Calculated properties

| Crystal | Symmetry | Case | Functional | Magnetic moment of Zr [μB] | Relaxation volume [Å³] | Shortest Zr-C distance [Å] |
|---|---|---|---|---|---|---|
| tantalum hemicarbide | P-3m1, #164 | zirconium at the tantalum position (Zr(Ta)) | r2SCAN | 0 | 3.9 | 2.26 |